Simulation summary

formula; space group; theory; density of states N(E) averaged over approximately EF ± 0.4 eV [states/eV per atom]; spin polarisation of the electronic states near the Fermi level [%]; largest single-site spin moment (m_max) [Bohr magnetons]
Fe7Si2O12; C2/c; LDA; 0.725; -30.44; 3.524